{"compound": "YSc2InAs", "space_group": "P4/mmm", "method": "SevenNet-0 (machine-learned potential)", "GH [GPa]": 17.50, "Hill Young's modulus EH [GPa]": 48.11, "single-crystal elastic constant C11 [GPa]": 150.6, "single-crystal elastic constant C12 [GPa]": 26.56, "single-crystal elastic constant C13 [GPa]": 21.29, "single-crystal elastic constant C33 [GPa]": 135.2}